crystal  symmetry  system  functional  result
MgZn<sub>3</sub>O<sub>4</sub>(010)  No. 8  slab thickness = 4.9 Å  DFT (LDA)  E<sub>vac</sub> − E<sub>CBM</sub> 4.0 eV
NbN  -  (11-20) slab, approx. thickness 9 Å, Ta instead of the outermost Nb  DFT-PBE  workfunction 4.6 eV